a-GaZnO (Ga:Zn = 1:1), Ga atom (neighbours O at 1.83 and 1.89 Å; H at 1.56 Å; nearest metal Zn at 2.54 Å; 1.56 Å from the defect) with the most spin in its sphere at an O vacancy with one H 2.5 Å away (charge 0; as H on metal; the missing O was bonded to 1 Ga and 2 Zn; the metals nearest to the vacant site are Ga at 1.6 Å, Zn at 1.7 Å, Zn at 2.3 Å, Ga at 3.2 Å and Ga at 3.4 Å) | r2SCAN meta-GGA (remark: not checked against measurements; a learned potential made the glass; this method's Ga and In couplings were 30 to 70% too small in two measured radicals; the isotropic part lacks core polarization; this form is never the stable one in HSE06) | isotropic component of the ⁶⁹Ga hyperfine coupling tensor: 636 MHz | ⁶⁹Ga principal HFCC (smallest in magnitude): 557 MHz | principal value of A(⁶⁹Ga) with the second-largest magnitude: 561 MHz | principal value of A(⁶⁹Ga) with the largest magnitude: 790 MHz
amorphous Ga2O3, Ga atom (neighbours O at 1.88, 1.95 and 1.98 Å; nearest metal Ga at 3.16 Å; 1.7 Å from the defect) with the most spin in its sphere at an O vacancy holding one H (charge 0; as H on metal; the missing O was bonded to 3 Ga; nearest metals Ga at 1.7 Å, Ga at 2.5 Å, Ga at 2.7 Å, Ga at 3.2 Å and Ga at 3.7 Å) | r2SCAN meta-GGA (remark: not checked against measurements; a learned potential made the glass; this method's Ga and In couplings were 30 to 70% too small in two measured radicals; the isotropic part lacks core polarization; this form is never the stable one in HSE06) | isotropic component of the ⁶⁹Ga hyperfine coupling tensor: 4853 MHz | ⁶⁹Ga principal HFCC (smallest in magnitude): 4777 MHz | principal value of A(⁶⁹Ga) with the second-largest magnitude: 4778 MHz | principal value of A(⁶⁹Ga) with the largest magnitude: 5005 MHz
a-GaZnO (Ga:Zn = 2:1), Ga atom (neighbours O at 1.86, 1.86 and 1.92 Å; nearest metal Zn at 2.69 Å; 3.05 Å from the defect) with the most spin in its sphere at an O vacancy holding one H (charge 0; as H on metal; the missing O was bonded to 3 Ga; nearest metals Ga at 2.2 Å, Ga at 2.3 Å, Ga at 2.4 Å, Ga at 2.7 Å and Zn at 3.0 Å) | LAK on r2SCAN geometries (remark: not checked against measurements; a learned potential made the glass; the isotropic part lacks core polarization; this form is never the stable one in HSE06) | isotropic component of the ⁶⁹Ga hyperfine coupling tensor: 3078 MHz | ⁶⁹Ga principal HFCC (smallest in magnitude): 3001 MHz | principal value of A(⁶⁹Ga) with the second-largest magnitude: 3003 MHz | principal value of A(⁶⁹Ga) with the largest magnitude: 3229 MHz
amorphous InGaZnO4 (cooled at 270 K/ps), Ga atom (neighbours O at 1.84 and 1.84 Å; H at 1.66 Å; nearest metal Zn at 2.71 Å; 1.34 Å from the defect) with the most spin in its sphere at an O vacancy holding one H (charge 0; as H on metal; the missing O was bonded to 1 In, 1 Ga and 1 Zn; nearest metals Ga at 1.3 Å, Zn at 2.2 Å, In at 2.3 Å, In at 3.1 Å and Ga at 3.5 Å) | HSE06 on r2SCAN geometries (remark: not checked against measurements; a learned potential made the glass; it may ionize in a larger cell; this method's Ga and In couplings were 30 to 70% too small in two measured radicals; the isotropic part lacks core polarization; this form is never the stable one in HSE06) | isotropic component of the ⁶⁹Ga hyperfine coupling tensor: 1669 MHz | ⁶⁹Ga principal HFCC (smallest in magnitude): 1589 MHz | principal value of A(⁶⁹Ga) with the second-largest magnitude: 1598 MHz | principal value of A(⁶⁹Ga) with the largest magnitude: 1820 MHz
amorphous Ga-Zn oxide (Ga:Zn = 5:1), Ga atom (neighbours O at 1.88, 1.93, 2.04 and 2.19 Å; H at 1.71 Å; nearest metal Ga at 2.67 Å; 1.71 Å from the defect) at an O vacancy holding one H (charge 0; as H on metal; the missing O was bonded to 2 Ga and 1 Zn; nearest metals Ga at 1.8 Å, Zn at 2.0 Å, Ga at 2.2 Å, Ga at 2.6 Å and Ga at 2.8 Å) | HSE06 on r2SCAN geometries (remark: not checked against measurements; a learned potential made the glass; it may ionize in a larger cell; this method's Ga and In couplings were 30 to 70% too small in two measured radicals; the isotropic part lacks core polarization; this form is never the stable one in HSE06) | isotropic component of the ⁶⁹Ga hyperfine coupling tensor: 427 MHz | ⁶⁹Ga principal HFCC (smallest in magnitude): 403 MHz | principal value of A(⁶⁹Ga) with the second-largest magnitude: 404 MHz | principal value of A(⁶⁹Ga) with the largest magnitude: 474 MHz
a-InGaO (In:Ga = 1:5), Ga atom (neighbours O at 1.78, 1.83 and 1.90 Å; nearest metal Ga at 3.19 Å; 1.88 Å from the defect) at an O vacancy (charge +1; the missing O was bonded to 3 Ga; nearest metals Ga at 1.9 Å, Ga at 2.0 Å, Ga at 2.4 Å, Ga at 2.9 Å and In at 3.7 Å) | HSE06 on r2SCAN geometries (remark: not checked against measurements; a learned potential made the glass; this method's Ga and In couplings were 30 to 70% too small in two measured radicals; the isotropic part lacks core polarization; this form is never the stable one in HSE06) | isotropic component of the ⁶⁹Ga hyperfine coupling tensor: 604 MHz | ⁶⁹Ga principal HFCC (smallest in magnitude): 563 MHz | principal value of A(⁶⁹Ga) with the second-largest magnitude: 566 MHz | principal value of A(⁶⁹Ga) with the largest magnitude: 682 MHz
amorphous mixed oxide of indium, gallium and zinc in the atomic proportions 1:3:6, Ga atom (neighbours O at 1.86, 1.90, 1.91 and 2.17 Å; nearest metal Zn at 2.82 Å; 1.83 Å from the defect) at an O vacancy with one H 2.4 Å away (charge 0; as H on metal; the missing O was bonded to 1 Ga and 2 Zn; the metals nearest to the vacant site are Zn at 1.6 Å, Ga at 1.8 Å, Ga at 2.7 Å, Zn at 2.9 Å and Zn at 3.4 Å) | HSE06 on r2SCAN geometries (remark: not checked against measurements; a learned potential made the glass; this method's Ga and In couplings were 30 to 70% too small in two measured radicals; the isotropic part lacks core polarization; this form is never the stable one in HSE06) | isotropic component of the ⁶⁹Ga hyperfine coupling tensor: 1101 MHz | ⁶⁹Ga principal HFCC (smallest in magnitude): 1060 MHz | principal value of A(⁶⁹Ga) with the second-largest magnitude: 1062 MHz | principal value of A(⁶⁹Ga) with the largest magnitude: 1182 MHz